Computed values

Task: estimate the MS-B86bl result for NiAs-type ScTe in P63/mmc (remark: doubtful).
Answer: mean Fermi velocity ⟨v_F⟩ 3.170 10⁵ m/s

Q: What does MACE-MPA-0 (machine-learned potential) give for SrIr3B2 in P6/mmm (remark: without LO-TO splitting)?
A: The highest optical phonon frequency at Γ is 590 cm-1.

Task: estimate the GW (G0W0 from HSE06) result for CaZn4Se4Te in Imm2.
Answer: computed band-gap energy 2.46 eV

Task: estimate the HSE06 result for hexagonal MgB2.
Answer: near-Fermi-level density of states (DOS, window half-width ≈ 0.4 eV) 0.191 states/eV per atom

Q: What does MACE-MPA-0 (machine-learned potential) give for CoMgSb in F-43m (remark: without LO-TO splitting)?
A: The highest optical phonon frequency at Γ is 232 cm-1.

Task: estimate the BEEF-vdW result for BaHfV2O8 in P-3m1.
Answer: lowest zone-center optical phonon frequency (negative if imaginary) 19.06 cm-1

Q: What does PET-OMat-S (machine-learned potential) give for RuCoAl in Cmcm ((001) in-plane biaxial strain of -1.6%) (remark: without LO-TO splitting)?
A: The highest optical phonon frequency at Γ is 392 cm-1.

Task: estimate the AK13 result for Al7P3As2Sb2 in R3m.
Answer: electron band mass 0.48 m0